Ta3TeI7 [P63mc], sheet, 2 layers by HSE06+D3(BJ) (remark: doubtful) -> CBM effective mass 1.33 m_e
In₃Ga₃SeTe₅ [No. 8] by r²SCAN+D4 -> CBM effective mass 0.22 m_e
Sc₃InGa₂Al₄N₁₀ [No. 5] by MS0 -> CBM effective mass 0.34 m_e
GeO₂ [No. 72] by r2SCAN -> CBM effective mass 0.41 m_e
BiSb3Te6 [P21/m] by HISS -> CBM effective mass 0.20 m_e
Cs3K2LiBi2 [R-3m] by HSE06 -> CBM effective mass 0.14 m_e
Zn₅S₂SeTe₂ [No. 119] by r2SCAN -> CBM effective mass 0.15 m_e
MgHg2S3 [Cmc21] by r²SCAN+rVV10+SOC -> CBM effective mass 0.14 m_e
K₂MgGeSe₄ [No. 121] by TM -> CBM effective mass 0.58 m_e
Na₂CrO₄ [No. 121] by HSE12s -> CBM effective mass 2.95 m_e
InAsO₄ [No. 141] by GAM -> CBM effective mass 0.25 m_e
CsKZnSn [No. 40] by HSE03+SOC -> CBM effective mass 0.64 m_e